First-principles data

We ran DFT-r2SCAN on triclinic NbTaS5 (space group P1) and found that its electron band mass is 0.64 m_e. When rhombohedral Ti2Si3C3Sn2 (space group R3m) is calculated with DFT (LDA), the ΔE_f is 0.46 eV atom⁻¹. We ran DFT-PBEsol on TiTa (space group Cmmm) (on the lattice of HfTa) and found that its mean NN distance is 2.912 angstrom and its average of the 8 shortest interatomic distances from the Ti site is 2.921 angstrom. When In2BAl3N6 (space group Cm) is calculated with DFT-PBEsol, the electron band mass is 0.26 m_e. We ran DFT-PBEsol on trigonal Pd3Co11 (space group P3m1) (-1.2% biaxial strain in the (0001) plane) and found that its mean density of states in a window of roughly ±0.4 eV centred on E_F is 0.891 states/eV per atom, its near-E_F spin polarization is -60.36 %, its highest spin magnetic moment among all atomic sites is 1.825 Bohr magnetons, its strain energy is 4.980 meV atom⁻¹ and its direction-averaged in-plane stress σ_ip (positive for tension) is -6.070 GPa. We ran DFT-PBE on trigonal Al8P2As3Sb3 (space group P3m1) (on the lattice of Ga8P2As3Sb3) and found that its mean NN distance is 2.502 angstrom and its average of the 4 shortest interatomic distances from the Al site is 2.545 angstrom. We ran DFT-r2SCAN on a freestanding sheet of boron antimonide (BSb) (-1% biaxial strain in its plane) and found that its lowest q = 0 optical phonon frequency ν_opt (minus sign if imaginary) is 91.69 cm-1. We ran DFT-r2SCAN on tetragonal In2PAs (space group P-4m2) and found that its lowest q = 0 optical phonon frequency ν_opt (minus sign if imaginary) is 60.73 cm-1. When rhombohedral Zn7S4Se3 (space group R3m) (-0.75% biaxial strain in the (0001) plane) is calculated with DFT-PBEsol, the unit-cell parameter a is 3.841 angstrom, the cell length c is 66.92 angstrom, the density is 4.794 g cm⁻³, the mean NN distance is 2.345 angstrom, the shortest Se nearest-neighbour distance is 2.397 angstrom and the maximum first-shell bond length around selenium is 2.442 angstrom. We ran DFT-PBE on orthorhombic Mo3VP4 (space group Pmm2) (+2% uniaxial strain along [001]) and found that its mean density of states in a window of roughly ±0.2 eV centred on E_F is 0.574 states/eV per atom, its strain energy is 4.279 meV atom⁻¹ and its σ (uniaxial, tension positive) is 4.755 GPa. When rhombohedral CdSnTe2 (space group R-3m) (on the lattice of PbCdTe2) is calculated with LDA (VWN), the mean density of states in a window of roughly ±0.2 eV centred on E_F is 0.272 states/eV per atom and the mean carrier speed at the Fermi energy is 6.021 10⁵ m/s. When tetragonal SnMg2PBr3 (space group P4/mmm) is calculated with PBE+D3, the average volume per atom is 26.0 Å³ per atom.